Computed values

| compound | symmetry | case | functional | result |
|---|---|---|---|---|
| C2 Mg1 Si1 Ti4 | P-6m2 | - | r2SCAN+SOC | electronic DOS in a window of about ±0.2 eV centered on the Fermi energy 0.467 states/eV per atom |
| AgAlPbTe4 | I-4 | - | optB88-vdW | electronic DOS in a window of about ±0.2 eV centered on the Fermi energy 0.157 states/eV per atom |
| Ga4 Hf1 Ti2 | Immm | - | SCAN+rVV10 | electronic DOS in a window of about ±0.2 eV centered on the Fermi energy 0.444 states/eV per atom |
| Ru2Te3 | R-3 | - | optB86b-vdW | electronic DOS in a window of about ±0.2 eV centered on the Fermi energy 0.769 states/eV per atom |
| In2 Pd1 | Fm-3m | - | PBEsol | electronic DOS in a window of about ±0.2 eV centered on the Fermi energy 0.374 states/eV per atom; mean Fermi velocity ⟨vF⟩ 11.70 10⁵ m/s; VRH shear modulus G 27.42 GPa; isotropic Young's modulus in the Voigt–Reuss–Hill (VRH) scheme 74.76 GPa; C11 125.0 GPa; C12 74.21 GPa |
| Ag3 In1 Pd3 Sb1 | Imm2 | -1.2% biaxial strain in the (010) plane | rev-vdW-DF2 | electronic DOS in a window of about ±0.2 eV centered on the Fermi energy 0.380 states/eV per atom |
| Ag6 Si1 | R-3m | - | r2SCAN+rVV10 | electronic DOS in a window of about ±0.2 eV centered on the Fermi energy 0.251 states/eV per atom |
| Zn7Cu | Fmmm | - | r2SCAN | electronic DOS in a window of about ±0.2 eV centered on the Fermi energy 0.281 states/eV per atom |
| Co1 Ga1 Ru1 Ta1 | F-43m | +1% biaxial strain in the (111) plane | LDA (VWN) | electronic DOS in a window of about ±0.2 eV centered on the Fermi energy 0.701 states/eV per atom; mean Fermi velocity ⟨vF⟩ 2.510 10⁵ m/s; spin polarization around the Fermi energy 24.89 %; max. atomic spin moment ms 0.607 μ_B |
| SrLa3Mg4 | P4/mmm | - | PBEsol+U | electronic DOS in a window of about ±0.2 eV centered on the Fermi energy 1.025 states/eV per atom |
| Ga1 Ir3 La2 Si4 | P-4m2 | at 6 GPa | r2SCAN | electronic DOS in a window of about ±0.2 eV centered on the Fermi energy 0.578 states/eV per atom |
| Sr2Zn4Ga3Sn | P-4m2 | at 4 GPa | MN15-L | electronic DOS in a window of about ±0.2 eV centered on the Fermi energy 0.327 states/eV per atom |